Calculated properties

Ga₂Ti₂O₇(110) surface (I4/m) | DFT (r2SCAN) | surface energy: 0.89 J/m²
GdNb₃O₆(112̄2) surface (P6₃22) | DFT (r2SCAN) (remark: may be polar) | surface energy: 1.86 J/m²
Ca₃Mg₂Cu₂As₄(101̄4) surface (P3̄m1) | DFT (r2SCAN) | surface energy: 0.88 J/m²
KBaYMoO₆(311) surface (F4̄3m) | DFT (r2SCAN) (remark: may be polar) | surface energy: 1.24 J/m²
spinel MnCr₂S₄(311) surface | DFT (r2SCAN) | surface energy: 1.01 J/m²
Ca₂MgSiF₂(101̄0) surface (P6₃/mmc) | DFT (r2SCAN) | surface energy: 0.62 J/m²
LaThSc2Bi2Sb2 (R-3m), (01-18) surface | DFT (r2SCAN) | surface energy: 0.55 J/m²
cubic YOF(111) surface (F4̄3m) | DFT (r2SCAN) (remark: may be polar) | surface energy: 1.22 J/m²
Sr₂GeI₂(100) surface (C2/m) | DFT (r2SCAN) | surface energy: 0.22 J/m²
Ta₃SiO₆(101̄1) surface (R3̄m) | DFT (r2SCAN) | surface energy: 1.51 J/m²
Ni₂Al₂O₇(100) surface (C2/m), no spin | DFT (r2SCAN) | surface energy: 0.62 J/m²
Tl₂Cd₂O₃(111̄) surface (P2₁/c) | DFT (r2SCAN) | surface energy: 0.21 J/m²
ordered Ga₀.₅Al₀.₅Bi(211) surface (I4̄2d) | r2SCAN+rVV10 | surface energy: 0.59 J/m²
ordered GaSb₀.₅As₀.₅(100) surface (Pmn2₁) | DFT (r2SCAN) | surface energy: 0.49 J/m²
TiV₂B₄(150) surface (Immm) | DFT (r2SCAN) | surface energy: 3.62 J/m²
K5InSe4 (Pbca), (021) surface | r2SCAN+rVV10 | surface energy: 0.32 J/m²
TcPt₂(011̄1) surface (P3̄m1) | r2SCAN+rVV10 | surface energy: 2.29 J/m²
SrCdSeS(101̄7) surface (R3m) | r2SCAN+rVV10 | surface energy: 0.62 J/m²
K2BaMo2O8 (R-3m), (11-20) surface | r2SCAN+rVV10 | surface energy: 0.54 J/m²
Pt₅Ga₃(310) surface (Cmmm) | DFT (r2SCAN) | surface energy: 1.35 J/m²
ZnHf₂Zr₃Ta₂O₁₆(11̄0) surface (P1) | DFT (r2SCAN) | surface energy: 1.44 J/m²
Sb₂O₂ClF(010) surface (Pc) | r2SCAN+rVV10 | surface energy: 0.34 J/m²
MgTaN₂(101̄4) surface (R3̄m) | DFT (r2SCAN) | surface energy: 1.14 J/m²
Mo₂Ir₃B₅(101) surface (Imm2) | DFT (r2SCAN) | surface energy: 2.54 J/m²